Cs2TaBr5Cl in I4mm
functional: r2SCAN+rVV10 shifted to the HSE06 gap
computed onset above band gap: 0.25 eV
onset of direct absorption at 10 per μm: 2.67 eV
direct absorption at 589 nm: 0.14 per μm
efficiency of an ideal solar cell 0.5 μm thick by direct absorption: 5.2 %

Bi<sub>2</sub>Rb<sub>4</sub>Zn in R-3m
functional: r2SCAN+rVV10 shifted to the HSE06 gap
computed onset above band gap: 0.63 eV
onset of direct absorption at 10 per μm: 2.24 eV
direct absorption at 589 nm: 7.3 per μm
efficiency of an ideal solar cell 0.5 μm thick by direct absorption: 17.5 %